Computed values

Calculations on MnFe$_3$Sn$_2$F$_{12}$ [No. 5] with DFT (PBEsol) yield an average distance from Mn to its 6 nearest neighbors of 2.112 Å and an average distance from Fe to its 6 nearest neighbors of 2.067 Å.